Simulation summary

With DFT-PBEsol, we obtain for wurtzite ZnSe in P63mc (-0.75% biaxial strain in the (0001) plane) a lowest optical phonon at the zone centre (negative if imaginary) of 50.14 cm⁻¹.
Calculations on Ag3Ca3PAs2 in P-6 (-2.4% biaxial strain in the (0001) plane) with MACE-MPA-0 (machine-learned potential) yield an energy relative to the unstrained cell of 9.329 meV/atom and a mean in-plane stress, positive in tension of -2.942 GPa.
With DFT-r2SCAN, we obtain for ordered InTe0.25Se0.5S0.25 in Fmm2 (-1% biaxial strain in the (001) plane) a lattice constant a of 6.770 Å, a lattice constant b of 11.54 Å, a lattice constant c of 11.78 Å, a density of 5.608 g/cm³, a mean distance to the nearest neighbour of 2.788 Å and a shortest distance from In to its first shell of neighbours of 2.493 Å.
With DFT-PBEsol, we obtain for Fe2Mn3LiO8 in R3m (at 1.5 GPa) a volume of 9.4 Å³/atom.
With PET-OMAD-S (machine-learned potential), we obtain for D022 Al3Ti a volume of 15.6 Å³/atom.
Calculations on ordered WS1.75Te0.25 in Cm (-1.6% uniaxial strain along [100]) with HSE06@PBE yield a theoretical smallest direct gap of 1.885 eV.
With PBE+U, we obtain for Cr8NaK2O17 in Cm a lattice constant a of 15.35 Å, a lattice constant b of 3.864 Å, a lattice constant c of 11.87 Å and a β of the conventional cell of 95.40 °.
With DFT-PBE, we obtain for TiSi2C3 in I-4m2 (remark: without LO-TO splitting) a highest zone-center phonon frequency of 809 cm-1.
With DFT-PBEsol, we obtain for paraelectric TaLiO3 a lowest optical phonon at the zone centre (negative if imaginary) of -159.5 cm⁻¹.
Calculations on Al3PAs2 in P3m1 with DFT-PBEsol (remark: without LO-TO splitting) yield a highest zone-center phonon frequency of 426 cm-1.
With DFT-PBE, we obtain for t-ZrO2 (remark: doubtful: it includes the strain energy of another functional's geometry) a formation energy of -3.41 eV/atom. Experimentally, ZrO2 (phase not stated) has a formation enthalpy of -1090 kJ/mol (298 K).
With DFT-PBEsol, we obtain for AlScLa2O6 in I4/m (+1% biaxial strain in the (100) plane) a hole mass (harmonic mean over directions) of 1.002 m_e, an energy relative to the unstrained cell of 2.528 meV/atom and a mean in-plane stress, positive in tension of 3.599 GPa.
With DFT-PBEsol, we obtain for InSc6YN8 in C2/m (-1.5% biaxial strain in the (001) plane) a lattice constant a of 10.03 Å, a lattice constant b of 4.494 Å, a lattice constant c of 9.112 Å, a density of 5.266 g/cm³, a mean distance to the nearest neighbour of 2.216 Å and a shortest distance from Y to its first shell of neighbours of 2.247 Å.
Calculations on AlGa2PAs2 in I-4m2 (+0.75% uniaxial strain along [100]) with DFT-PBEsol yield a lattice constant c of 16.73 Å, a density of 4.378 g/cm³, a mean distance to the nearest neighbour of 2.413 Å, a shortest distance from P to its first shell of neighbours of 2.381 Å, a longest distance from P to its first shell of neighbours of 2.387 Å and a mean transverse strain of -0.177 %.
With DFT (LDA), we obtain for post-perovskite RuCaO3 a density of states within about 0.2 eV of the Fermi level of 0.722 states/eV per atom.
With PW91, we obtain for CdZn3O4 in Amm2 a formation energy of -1.31 eV/atom.